Task: estimate the LAK on r2SCAN geometries result for an O atom (bonded to 1 Ga and 2 Zn; 2.74 Å from the defect) at an O vacancy holding two H (charge +2; as one H on metal and a hydroxyl; the missing O was bonded to 2 Ga and 1 Zn; nearest metals Ga at 1.8 Å, Ga at 1.9 Å, Zn at 2.5 Å, Zn at 3.9 Å and Ga at 3.9 Å) in amorphous InGaZnO4 (remark: such values missed their lab check; a learned potential made the glass).
Answer: ¹⁷O C_Q 5.58 MHz